Computed values

bare Ge(100), with buckled dimers (p(2×2)), surface Ge atom (bonded to 3 Ge, and to Al of the adsorbate; 0.3 Å below the adsorbate-free surface's top heavy atom; one of 2 alike) beside the adsorbed product of the step AlCl3 → AlCl2* + Cl*, coverage 0.78 per nm² by r²SCAN on r²SCAN+rVV10 geometries (remark: the product may have lower forms) -> Bader charge of Ge (ground state) -0.38 e, Bader charge of Ge (with the core hole, counting its charge) -0.62 e, range of the initial-state Ge 3d5/2 shifts over the like atoms (highest less lowest) 0.14 eV